Computed values

crystal & space group & functional & remark & E_mix (ref. CuNbSe3 and LiNbSe3, both R-3) [meV atom⁻¹] \\
\hline
LiCuNb2Se6 (lithium copper niobium selenide) & R3, #146 & OFR2 & doubtful: it includes the strain energy of another functional's geometry & 5.460 \\